At the HSE06 ΔSCF level, an O atom (bonded to 3 Al at 1.80 to 1.88 Å; 2.7 Å from the defect's centre; 1.4 Å into the amorphous Al2O3 from the interface) at an O vacancy with added 2 F (charge 0; 0.9 Å into the amorphous Al2O3 from the interface) in a stack of Al2O3 (amorphous) on Ga2O3(-201) (β phase) (remark: atoms' shifts narrowly missed their lab check; one small model of the interface; the glass has partly ordered; includes this model's interface dipole) shows a core-level O 1s binding-energy shift (relative to the mean line inside the β-Ga2O3 without the defect) of -0.25 eV.
At the HSE06-D3(BJ)//r2SCAN+rVV10 level, the etch step (*N)SiF3 + HCl(g) + H2O(g) → *NH + H2O(g) + SiClF3(g) (HCl breaking the last Si-N back bond, with H2O as the proton's relay; once the site has reacted with 2 HF; the site also has a dative bond) on β-Si3N4(0001) terminated with 6.0 NH2/nm² and 6.0 NH/nm² (1.50 nm^2 surface supercell) (remark: r2SCAN+rVV10 missed its lab check on barriers; a higher saddle may lie on the way; other bonds change too; the reference surface relaxed to a lower form; the saddle covers only a later part of the step) shows an activation barrier (from the adsorbed state) of 1.45 eV, a transition-state energy (relative to the separated reactants) of -0.27 eV and an overall barrier (largest rise from any state to a later one, desorption included) of 1.75 eV.